First-principles data

Q: What does r2SCAN+rVV10 give for Ag₂Cd₅In₄Se₁₂ in #4?
A: The m_e* is 0.12 m_0.

Task: estimate the r2SCAN, without spin-orbit coupling result for Ba₆CdSn₃Nb₂O₁₈ in #107.
Answer: m_e* 0.49 m_0